BEEF-vdW on rev-vdW-DF2 geometries run on bare wurtzite ZnO(10-10), ordered monolayer of the carboxylic acid C11H5F17O2 (R-COOH → RCOO* + H*, R = 1H,1H,2H,2H-perfluorodecyl, H* on a surface anion), 1.99 molecules per nm², 1 per cell (remark: this kind of calculation missed its lab check; such changes were mostly too negative) finished: change in work function on coating (the step in the vacuum level, with no band bending) = -0.29 eV
r2SCAN+rVV10 on rev-vdW-DF2 geometries run on bare anatase TiO2(101), ordered monolayer of the thiol C6H5F9S (R-SH → RS* + H*, R = 1H,1H,2H,2H-perfluorohexyl, H* on a surface anion), 3.45 molecules per nm², 2 per cell (remark: this kind of calculation missed its lab check; such changes were mostly too negative; protons moved, so the layer isn't quite the equation's product) finished: change in work function on coating (the step in the vacuum level, with no band bending) = -0.56 eV
BEEF-vdW on rev-vdW-DF2 geometries run on monoclinic HfO2(001) hydroxylated to 7.6 bridging OH nm⁻², ordered monolayer of the silanetriol C10H7F17O3Si (O-H* + R-Si(OH)3 → O-Si(OH)2R* + H2O, R = 1H,1H,2H,2H-perfluorodecyl), 2.53 molecules per nm², 2 per cell (remark: this kind of calculation missed its lab check; such changes were mostly too negative; the silanes aren't cross-linked) finished: change in work function on coating (the step in the vacuum level, with no band bending) = 0.47 eV
optB88-vdW on rev-vdW-DF2 geometries run on bare α-Al2O3(1-102), ordered monolayer of the amine C8H19N (R-NH2 → RNH2*, R = octyl), 2.74 molecules per nm², 2 per cell (remark: this kind of calculation missed its lab check; such changes were mostly too negative) finished: change in work function on coating (the step in the vacuum level, with no band bending) = -1.71 eV
r2SCAN+rVV10 on rev-vdW-DF2 geometries run on pristine (110) facet of Ta, ordered monolayer of the thiol C12H10S (R-SH → RS* + ½ H2, R = biphenyl-4-yl), 5.21 molecules per nm², 2 per cell (remark: this kind of calculation missed its lab check; such changes were mostly too negative) finished: change in work function on coating = -2.30 eV
r2SCAN+rVV10 on rev-vdW-DF2 geometries run on bare tetragonal SrTiO3(001), SrO-ended, ordered monolayer of the sulfonic acid C4H10O3S (R-SO3H → RSO3* + H*, R = butyl, H* on a surface anion), 4.95 molecules per nm², 3 per cell (remark: this kind of calculation missed its lab check; such changes were mostly too negative) finished: change in work function on coating (the step in the vacuum level, with no band bending) = 2.15 eV
optB88-vdW on rev-vdW-DF2 geometries run on bare Pt(111), ordered monolayer of the phosphonic acid C6H7O3P (R-PO(OH)2 → RPO3H* + ½ H2, R = phenyl), 5 molecules per nm², 2 per cell (remark: this kind of calculation missed its lab check; such changes were mostly too negative; noisy by about 0.05 eV; includes a rearrangement of the surface) finished: change in work function on coating = -2.59 eV
r2SCAN+rVV10 on rev-vdW-DF2 geometries run on pristine (110) facet of W, ordered monolayer of the thiol C18H38S (R-SH → RS* + ½ H2, R = octadecyl), 4.04 molecules per nm², 2 per cell (remark: this kind of calculation missed its lab check; such changes were mostly too negative) finished: change in work function on coating = -2.30 eV
r2SCAN+rVV10 on rev-vdW-DF2 geometries run on clean rutile SnO2(110), ordered monolayer of the carboxylic acid C7HF5O2 (R-COOH → RCOO* + H*, R = pentafluorophenyl, H* on a surface anion), 1.86 molecules per nm², 2 per cell (remark: this kind of calculation missed its lab check; sensitive to the slab's thickness; such changes were mostly too negative) finished: change in work function on coating (the step in the vacuum level, with no band bending) = -1.13 eV
optB88-vdW on rev-vdW-DF2 geometries run on clean (-111) surface of monoclinic ZrO2, ordered monolayer of the carboxylic acid C8H8O2 (R-COOH → RCOO* + H*, R = benzyl, H* on a surface anion), 4.51 molecules per nm², 2 per cell (remark: this kind of calculation missed its lab check; such changes were mostly too negative) finished: change in work function on coating (the step in the vacuum level, with no band bending) = -0.76 eV
optB88-vdW on rev-vdW-DF2 geometries run on pristine (110) face of NiAl, ordered monolayer of the sulfonic acid C18H38O3S (R-SO3H → RSO3* + ½ H2, R = octadecyl), 4.33 molecules per nm², 1 per cell (remark: this kind of calculation missed its lab check; such changes were mostly too negative; noisy by about 0.05 eV) finished: change in work function on coating = -1.40 eV
BEEF-vdW on rev-vdW-DF2 geometries run on bare Al(111), ordered monolayer of the phosphonic acid C11H23O3P (R-PO(OH)2 → RPO3H* + ½ H2, R = undec-10-enyl), 3.63 molecules per nm², 1 per cell (remark: this kind of calculation missed its lab check; such changes were mostly too negative; a thicker slab binds a little more weakly) finished: change in work function on coating = -1.44 eV
optB88-vdW on rev-vdW-DF2 geometries run on adsorbate-free hexagonal-phase La2O3(0001), ordered monolayer of the sulfonic acid C10H5F17O3S (R-SO3H → RSO3* + H*, R = 1H,1H,2H,2H-perfluorodecyl, H* on a surface anion), 2.99 molecules per nm², 2 per cell (remark: this kind of calculation missed its lab check; such changes were mostly too negative; includes a rearrangement of the surface) finished: change in work function on coating (the step in the vacuum level, with no band bending) = -0.47 eV
optB88-vdW on rev-vdW-DF2 geometries run on pristine (111) facet of Pd, ordered monolayer of the amine C18H39N (R-NH2 → RNH2*, R = octadecyl), 3.81 molecules per nm², 1 per cell (remark: this kind of calculation missed its lab check; r2SCAN+rVV10's magnetism here may be an artefact; such changes were mostly too negative; noisy by about 0.05 eV) finished: change in work function on coating = -2.74 eV
rev-vdW-DF2 run on H/Si(111) (1 ML, on-top sites), ordered monolayer of the alkene C8H7F9 (Si-H* + R-CH=CH2 → Si-CH2CH2R*, R = 1H,1H,2H,2H-perfluorohexyl), 2.23 molecules per nm², 2 per cell (remark: this kind of calculation missed its lab check; such changes were mostly too negative) finished: change in work function on coating (the step in the vacuum level, with no band bending) = -0.16 eV
optB88-vdW on rev-vdW-DF2 geometries run on pristine (111) facet of Ag, ordered monolayer of the phosphonic acid C11H25O4P (R-PO(OH)2 → RPO3H* + ½ H2, R = 11-hydroxyundecyl), 3.97 molecules per nm², 2 per cell (remark: this kind of calculation missed its lab check; such changes were mostly too negative; noisy by about 0.05 eV) finished: change in work function on coating = 0.17 eV